OH-covered a-SiO₂ with 4.1 OH nm⁻², reaction O-H* + O-SiH3* → (O)2SiH2* + H2 (later ligand exchange; following O-H* + SiH3(NiPr2) → O-SiH3* + HNiPr2; the grafted Si is bonded to one O of the surface), 1.45 nm² cell
functional: HSE06-D3(BJ)//r2SCAN+rVV10
remark: not checked against measurements; one patch of a glass that a learned potential made
ΔE to the non-interacting products (reaction energy): -0.57 eV
reaction energy with products still adsorbed: -0.65 eV
E_des (product): 0.08 eV

pristine Mo(110), reaction MoO2Cl2 → MoOCl2* + O* at a full inhibitor layer of acetic acid (bound by AcOH → C2H3O* + O* + ½ H2; 3.9 per nm²), 1.54 nm² cell
functional: optB88-vdW//r2SCAN+rVV10
remark: not checked against measurements
reaction energy before product desorption, relative to the separated reactants: -2.37 eV

H-transfer step from adsorbed CH₃CH(CH₃)CH₃ to the Ru(10-15) surface, CH₃CH(CH₃)CH₃* → CH₃C(CH₃)CH₃* + H*
functional: rev-vdW-DF2
remark: not checked against measurements
reaction energy relative to isolated adsorbed species, without coadsorbate interactions: -0.25 eV

H-terminated Si₀.₅Ge₀.₅(100)-(2×1) (one H per dimer atom), reaction Ge2H6 → GeH2(GeH3)* + H* (opening one of the surface's Si-Ge bonds), 1.22 nm² cell
functional: ωB97M-V//r2SCAN+rVV10
remark: not checked against measurements; one random arrangement of the alloy
reaction energy before product desorption, relative to the separated reactants: -0.63 eV

reaction Ir(CH2CHCHCH2)(Cp)* + O* → Ir(CH2CHCCH2)(Cp)* + OH* on Ir(111)
functional: optB88-vdW//rev-vdW-DF2
remark: this method puts whole depositions too far uphill
reaction energy relative to isolated adsorbed species, without coadsorbate interactions: -2.77 eV

H₂O₂* → 2 OH* on CH₃C-precovered Rh(111) (6.0 CH₃C/nm²), 1.01 nm² cell
functional: rev-vdW-DF2
remark: not checked against measurements
reaction energy relative to isolated adsorbed species, without coadsorbate interactions: -2.41 eV